Calculated properties

Within B2GP-PLYP-D3(BJ)//ωB97X-D3(BJ), the gas-phase dissociative ionization e⁻ + SbCl3(OMe2) → SbCl3 + Me2O⁺ + 2 e⁻ (remark: not checked against measurements) is found to have a reaction threshold energy from thermochemistry at 0 K of 10.23 eV.

Within CCSD(T)//ωB97X-D3(BJ), the gas-phase dissociative electron attachment e⁻ + SeH(NEt2) → Se(NEt2)⁻ + H (remark: not checked against measurements) is found to have a reaction threshold energy from thermochemistry at 0 K of 1.17 eV.

dissociative electron attachment to gas-phase OsOF4 yielding OsOF3⁻ + F was studied in CCSD(T)//ωB97X-D3(BJ) (remark: not checked against measurements; some of this molecule's thresholds have a large triples correction), where its reaction threshold energy from thermochemistry at 0 K equals 0.04 eV.

Within CCSD(T)//ωB97X-D3(BJ), the gas-phase ion-pair formation e⁻ + GeMe2(CF3) → GeMe2⁺ + CF3⁻ + e⁻ (remark: not checked against measurements) is found to have a reaction threshold energy from thermochemistry at 0 K of 8.34 eV.

Within CCSD(T)//ωB97X-D3(BJ), the gas-phase ion-pair formation e⁻ + TiCl4(AsH3) → TiCl4⁻ + AsH3⁺ + e⁻ (remark: not checked against measurements; some of this molecule's thresholds have a large triples correction) is found to have a reaction threshold energy from thermochemistry at 0 K of 6.99 eV.

Within CCSD(T)//ωB97X-D3(BJ), the gas-phase ion-pair formation e⁻ + SbH2(NMe2) → SbH2⁻ + NMe2⁺ (rearranged) + e⁻ (remark: not checked against measurements) is found to have a reaction threshold energy from thermochemistry at 0 K of 6.48 eV.

the gas-phase dissociative ionization e⁻ + MnCp(CO)(NH3) → MnCp(NH3)⁺ + CO + 2 e⁻ was studied in PBE0-D3(BJ)//ωB97X-D3(BJ) (remark: not checked against measurements; a ground state's spin is unsure), where its reaction threshold energy from thermochemistry at 0 K equals 5.73 eV.

Within CCSD(T)//ωB97X-D3(BJ), the gas-phase dissociative electron attachment e⁻ + Se(NH2)(NHtBu) → Se(NH2)⁻ + NHtBu (remark: not checked against measurements) is found to have a reaction threshold energy from thermochemistry at 0 K of 0.83 eV.

the gas-phase ion-pair formation e⁻ + YH(NMe2)2 → YH(NMe2)⁻ + NMe2⁺ (rearranged) + e⁻ was studied in B2GP-PLYP-D3(BJ)//ωB97X-D3(BJ) (remark: not checked against measurements), where its reaction threshold energy from thermochemistry at 0 K equals 8.72 eV.

Within CCSD(T)//ωB97X-D3(BJ), the gas-phase dissociative electron attachment e⁻ + CoCp(PH3) → Co(PH3) + Cp⁻ (remark: not checked against measurements; some of this molecule's thresholds have a large triples correction; a ground state's spin is unsure) is found to have a reaction threshold energy from thermochemistry at 0 K of 2.63 eV.

Within B2GP-PLYP-D3(BJ)//ωB97X-D3(BJ), the gas-phase dissociative ionization e⁻ + Zr(NHMe)(NMe2)3 → Zr(NMe2)3 + NHMe⁺ (rearranged) + 2 e⁻ (remark: not checked against measurements) is found to have a reaction threshold energy from thermochemistry at 0 K of 9.99 eV.

Within PBE0-D3(BJ)//ωB97X-D3(BJ), the gas-phase dissociative electron attachment e⁻ + CoCp(CO)(OH2) → CoCp(CO)⁻ + H2O (remark: not checked against measurements; a ground state's spin is unsure) is found to have a reaction threshold energy from thermochemistry at 0 K of -0.54 eV.

the gas-phase dissociative ionization e⁻ + MgCp(SiH3) → Mg(SiH3) + Cp⁺ + 2 e⁻ was studied in PBE0-D3(BJ)//ωB97X-D3(BJ) (remark: not checked against measurements), where its reaction threshold energy from thermochemistry at 0 K equals 11.76 eV.

the gas-phase dissociative ionization e⁻ + Co(EtCp)(OH) → Co(OH)⁺ + EtCp + 2 e⁻ was studied in B2GP-PLYP-D3(BJ)//ωB97X-D3(BJ) (remark: not checked against measurements), where its reaction threshold energy from thermochemistry at 0 K equals 11.48 eV.

Within CCSD(T)//ωB97X-D3(BJ), the gas-phase ion-pair formation e⁻ + Si(OH)2(OEt)2 → Si(OH)(OEt)2⁺ + OH⁻ + e⁻ (remark: not checked against measurements) is found to have a reaction threshold energy from thermochemistry at 0 K of 10.20 eV.

the gas-phase dissociative ionization e⁻ + Se(SMe)2 → Se(SMe) + SMe⁺ (rearranged) + 2 e⁻ was studied in ωB97M-V//ωB97X-D3(BJ) (remark: not checked against measurements), where its reaction threshold energy from thermochemistry at 0 K equals 9.95 eV.